First-principles data

BaScAgS2Se (space group Cmcm, orthorhombic), under 3 GPa pressure by HSE06 → theoretical E_g (direct) 2.082 eV
NbV2Si (space group Ama2, orthorhombic) by HSE06 → density of states within about 0.2 eV of the Fermi energy 0.813 states/eV per atom
Ti3AuN2 (space group P63/mmc, hexagonal) by PBEsol → bulk elastic modulus 216 GPa
Hf3S5Te (space group R3, rhombohedral) by r²SCAN+rVV10 (remark: doubtful: it includes the strain energy of another functional's geometry) → formation energy from the elements -1.72 eV per atom